Simulation summary

Compound	Symmetry	Functional	Result
FeSeBr7	Pc	r2SCAN+U+rVV10	energy above hull (E_hull) 18 meV/atom; ρ_calc 3.82 g cm⁻³
LaNpCl6	P-6	r2SCAN+rVV10	energy above hull (E_hull) 25 meV/atom; cohesive energy E_c 4.80 eV per atom; ρ_calc 4.75 g cm⁻³; ΔE_f with SOC -2.643 eV per atom